DFT results

We ran HSEsol on ZnSc2S4 (Fd-3m) and found that its atomic volume is 20.2 Å³/atom.

When GaAl2P3 (Cc) is calculated with r2SCAN+rVV10, the atomic volume is 20.4 Å³/atom.